First-principles data

Crystal, Space group, Case, Method, Remark, Result
hexagonal Se8 V1 W3, P-6m2, "Sb dopant on a Se site (Sb_Se) (site 3 of 4), substitution level 1/24", HSE06+D3(BJ), -, net spin moment of the cell 3.266 μB; largest spin moment on one atom 1.302 μB
triclinic Cd4 Ge1 O16 Sn5, P-1, "neutral Cd monovacancy (V_Cd) (site 2 of 2), 26 atoms per supercell", PBEsol, -, net spin moment of the cell 2 μB; largest spin moment on one atom 0.419 μB
cubic Fe2 La1, Fd-3m, "neutral La monovacancy (V_La), 24 atoms per supercell", r2SCAN, doubtful, net spin moment of the cell 33.85 μB
orthorhombic beryllium silicon nitride, -, "vanadium dopant on a Si site, substitution level 1/8", PBEsol, -, net spin moment of the cell 1 μB; largest spin moment on one atom 0.755 μB
beta-InSe, P63/mmc, "Rh substituting for Se, 1 in 16", r2SCAN+rVV10, "doubtful: the moment doesn't fit the electron count, so bands are partly filled on this k-mesh", net spin moment of the cell 0.556 μB; largest spin moment on one atom 0.071 μB
Ba3ZrTi2O9, P-3m1, "neutral Ti vacancy, 30-atom cell", PBEsol+U, -, net spin moment of the cell 4 μB; largest spin moment on one atom 0.668 μB
rhombohedral As2 Au3 K3, R-3m, "Pb dopant on an Au site (Pb_Au), substitution level 1/12", WC, doubtful, net spin moment of the cell 0.333 μB; largest spin moment on one atom 0.132 μB
ZnSiO3, Ibam, "Sb substituting for Si, 1 in 12", optB86b-vdW, -, net spin moment of the cell 1 μB; largest spin moment on one atom 0.199 μB
monoclinic Br1 Cl2 I1 Mn2, Cm, "neutral antisite Br on the I sublattice (Br_I), 24 atoms per supercell", r2SCAN+rVV10, -, net spin moment of the cell 0.000 μB; largest spin moment on one atom 4.581 μB
tetragonal lanthanum vanadate (LaVO4), I4_1/a, "Cl dopant on an O site (Cl_O), dopant: Cl, 3.12%", Hartree-Fock, doubtful: the cell isn't fully relaxed, net spin moment of the cell 1 μB; largest spin moment on one atom 0.857 μB
calcite-type FeBO3, R-3c, "neutral B interstitial, 40-atom cell", PBEsol, doubtful, net spin moment of the cell 0.394 μB; largest spin moment on one atom 3.769 μB
GeCu2O4, C2/c, "Zn substituting for Ge, 1 in 4", PBEsol, doubtful: it relaxed to a cell whose proportions differ from the given one's by over 8%, net spin moment of the cell 0.000 μB; largest spin moment on one atom 0.348 μB
SrBi2Al2O7, R32, "Si substituting for Al, 1 in 8", M05-2X, doubtful, net spin moment of the cell 1 μB
tetragonal nickel tantalate (NiTa2O6), P4_2/mnm, "Cd dopant on a Ni site (Cd_Ni), substitution level 1/4", PBEsol, -, net spin moment of the cell 6 μB; largest spin moment on one atom 1.568 μB
monoclinic Cu1 Li2 Ni1 O4, P2/m, "neutral O monovacancy (V_O) (3-fold site), 32 atoms per supercell", PBEsol, doubtful, net spin moment of the cell 1.359 μB
monoclinic Ag1 Au1 C4 N4, P2/c, "Se dopant on a N site (Se_N) (site 2 of 2), substitution level 1/16", r2SCAN+D3(BJ)-ATM, -, net spin moment of the cell 1 μB; largest spin moment on one atom 0.196 μB
orthorhombic In1 N6 Sc5, Pmmm, "neutral Sc monovacancy (V_Sc) (site 2 of 3), 48 atoms per supercell", r2SCAN+D3(BJ), "doubtful: the moment doesn't fit the electron count, so bands are partly filled on this k-mesh", net spin moment of the cell 2.334 μB; largest spin moment on one atom 0.292 μB
rhombohedral Bi1 Cs1 Na1 Tl1, R3m, "Se dopant on a Bi site (Se_Bi), substitution level 1/8", PBEsol, "doubtful: the moment doesn't fit the electron count, so bands are partly filled on this k-mesh", net spin moment of the cell 0.778 μB; largest spin moment on one atom 0.080 μB
triclinic As1 Ca1 Se3, P1, "Si dopant on an As site (Si_As) (site 1 of 2), substitution level 1/6", vdW-DF2, -, net spin moment of the cell 0.999 μB; largest spin moment on one atom 0.168 μB
zinc-blende ZnS, -, "Re dopant on a Zn site (Re_Zn), dopant: Re, 12.5%", WC, -, net spin moment of the cell 0.975 μB; largest spin moment on one atom 0.503 μB
tetragonal Cd1 Se4 Y2, I4_1/amd, "P dopant on a Se site (P_Se), substitution level 1/16", r2SCAN, "doubtful: the moment doesn't fit the electron count, so bands are partly filled on this k-mesh", net spin moment of the cell 0.520 μB; largest spin moment on one atom 0.138 μB
MoSn2O6, P42/mnm, "S substituting for O (site 1 of 2), 1 in 24", N12, "doubtful: the moment doesn't fit the electron count, so bands are partly filled on this k-mesh", net spin moment of the cell 6.847 μB; largest spin moment on one atom 1.406 μB
CoAl2S4, I41/amd, "As substituting for S, 1 in 16", r2SCAN+rVV10, "not the ground state; doubtful: the moment doesn't fit the electron count, so bands are partly filled on this k-mesh", net spin moment of the cell 11.64 μB; largest spin moment on one atom 2.422 μB
rhombohedral Ga3 In4 Sb7, R3, "neutral Sb monovacancy (V_Sb) (site 1 of 3), 28 atoms per supercell", r2SCAN, doubtful, net spin moment of the cell 0.250 μB; largest spin moment on one atom 0.044 μB
tetragonal Ge1 Mo1 O8 Y2, I-4, "Ga dopant on a Ge site (Ga_Ge), substitution level 1/4", LDA, -, net spin moment of the cell 1 μB; largest spin moment on one atom 0.133 μB
α-bismuth ferrite, -, "Li dopant on a Fe site (Li_Fe), substitution level 1/8", TASK, -, net spin moment of the cell 3 μB; largest spin moment on one atom 4.120 μB
RbBrCl2, P63/mmc, "Te substituting for Br, 1 in 8", PBEsol, -, net spin moment of the cell 1.002 μB; largest spin moment on one atom 0.432 μB
wurtzite indium phosphide, -, "Na dopant on an In site (Na_In), substitution level 1/18", PBEsol, "doubtful: the moment doesn't fit the electron count, so bands are partly filled on this k-mesh", net spin moment of the cell 0.750 μB; largest spin moment on one atom 0.123 μB
ε-iron monosilicide, -, "P dopant on a Si site (P_Si), substitution level 1/16", PBEsol, -, net spin moment of the cell 1 μB; largest spin moment on one atom 0.091 μB
monoclinic Bi1 Sb2 Sc1 Te6, Cm, "neutral Sb monovacancy (V_Sb) (site 1 of 2), 30 atoms per supercell", rev-vdW-DF2, doubtful, net spin moment of the cell 0.368 μB; largest spin moment on one atom 0.039 μB
tetragonal Al7 Cu1, P4/mmm, "Mn dopant on a Cu site (Mn_Cu), substitution level 1/8", HSE06, doubtful, net spin moment of the cell 4.052 μB
monoclinic As2 Ba2 Zn1, C2/c, "Ga dopant on a Zn site (Ga_Zn), substitution level 1/6", r2SCAN, doubtful, net spin moment of the cell 0.000 μB; largest spin moment on one atom 0.000 μB